{"compound": "Nb3S", "space_group": "Pm-3n, No. 223", "method": "SevenNet-l3i5 (machine-learned potential)", "volume per atom [Å³/atom]": 16.5}
{"compound": "WRh", "space_group": "P-1", "method": "r2SCAN meta-GGA", "volume per atom [Å³/atom]": 14.6}